With B3LYP-D4/C-PCM with no outer waters, we obtain for [Hf(C₅H₇O₂)₂(H₂O)₄]²⁺(aq) (square antiprismatic, singlet, ligand bound by 4 carbonyl O; ligand, in any protonation state: acetylacetonate) a shortest bond length from Hf to the ligand's carbonyl O of 2.127 Å, a longest bond length from Hf to the ligand's carbonyl O of 2.140 Å, a minimum Hf–O(H2O) bond distance of 2.285 Å and a longest Hf–O(aqua) distance of 2.329 Å.